crystal; space group; system; functional; remark; defect formation enthalpy ΔHf [eV]
tetragonal ordered Mg₀.₅Zn₀.₅O; P4̄m2, No. 115; neutral vacant Zn site (VZn), 32-atom cell, from the pure elements; DFT (PBE); doubtful: it includes the strain energy of another functional's geometry; 6.11
rhombohedral Al₂CTe; R3m, No. 160; neutral vacant C site (VC), 28-atom cell, from the pure elements; DFT (PBEsol); -; 0.73
trigonal In₂AlSc₃N₆; P31m, No. 157; neutral Al-on-In antisite defect (AlIn), 36-atom cell, from the pure elements; DFT (r2SCAN); -; -2.41
rhombohedral ordered Sc₀.₅In₀.₅N; R3̄m, No. 166; neutral vacant N site (VN), 28-atom cell, from the pure elements; DFT (PBE); -; 2.61
rutile SnO2; P42/mnm; neutral Sn vacancy, 24-atom cell, O-rich; DFT (LDA); -; 6.80
Pt2ZnAg; P4/mmm; neutral Zn-on-Pt antisite, 32-atom cell, from the pure elements; DFT (LDA); doubtful: it includes the strain energy of another functional's geometry; -0.52
orthorhombic ordered Ge₀.₅Si₀.₅O₂; C222₁, No. 20; neutral Si-on-Ge antisite defect (SiGe), 24-atom cell, from the pure elements; MACE-MPA-0 (machine-learned potential); -; -3.60
hexagonal ordered W₀.₅Mo₀.₅S₂; P6̄m2, No. 187; neutral Mo-on-S antisite defect (MoS) (next to 3 Mo), 24-atom cell, from the pure elements; PET-OMat-S (machine-learned potential); doubtful: it includes the strain energy of another functional's geometry; 4.79